Simulation summary

- Sr(SCN)₂ in C2/c: PBEsol enthalpy of formation -0.44 eV/atom
- chalcopyrite CuAlSe₂ in I4̄2d: r²SCAN with independent particles and HSE06's gap spread of the absorption onset energy E_onset between polarisations 0.16 eV, high-frequency dielectric constant ε∞ in the independent-particle approximation 6.27 [expt.: electronic permittivity = 6.3 (298 K, from refractive index squared)]
- Mn3Co4Ge in R-3m, double counting: fixed, bands: r2scan, kelvin: 600: r²SCAN+DMFT at 600 K with a fixed double counting change in resistivity ρ on lowering the assumed scattering rate from Γ to Γ/10 3 %, DMFT-calculated S²/ρ in the PM phase at 600 K 0.5 μW/(cm K²), paramagnetic DMFT electronic thermal conductivity at 600 K 8.6 W/(m·K)
- MnCoGa in P3m1: r²SCAN, for the best-conducting or the mean polarisation (remark: above a zero of ε1 at 0.44 eV that is too damped to count) energy of the lowest-lying plasmon mode for the most conducting or the mean polarization 16.36 eV
- CaCd2O3 in Cmcm: r2SCAN ρ_calc 5.55 g/cm³, signed distance to the hull of all other phases (positive above) 69 meV atom⁻¹, cohesion energy 3.97 eV/atom
- CuSbS₃ in R3̄: r²SCAN+rVV10 B0 45 GPa
- CaMn₂Bi₂ in P3̄m1: r2SCAN ρ_calc 6.69 g/cm³, signed distance to the hull of all other phases (positive above) -12 meV atom⁻¹, cohesion energy 3.04 eV/atom
- Hg₂CdSe₃ in Cc: HSE06 magnetization M 0.00 μB per atom
- Ca₃Nb₂O₈ in R3̄m: r²SCANh calculated direct band gap 5.72 eV, ρ_calc 3.86 g/cm³, signed distance to the hull of all other phases (positive above) 122 meV atom⁻¹ [expt.: Ca3Nb2O8 (phase not stated): density = 4.23 g/cm³]
- Cd5OS4 in I-4: r2SCAN ρ_calc 5.06 g/cm³, signed distance to the hull of all other phases (positive above) 39 meV atom⁻¹, cohesion energy 2.86 eV/atom
- orthorhombic WP, (101) surface plane: PBEsol work function Φ 4.79 eV
- AuGeTe in P3m1: r2SCAN ρph(300 K) along the best-conducting direction (r2SCAN) 19.12 micro-ohm cm, resistivity anisotropy ρ_max/ρ_min (r2SCAN) 1.18, electrical resistivity due to phonon scattering at 77 K, calculated with Ziman's formula and the r2SCAN functional 4.40 micro-ohm cm, phonon-limited (1/ρ)(dρ/dT) at T = 300 K from r2SCAN 0.341 % per K, electron transport lifetime τtr at 300 K (Drude model, r2SCAN) 4.3 fs, plasma energy ħω_p (r2SCAN) 7.50 eV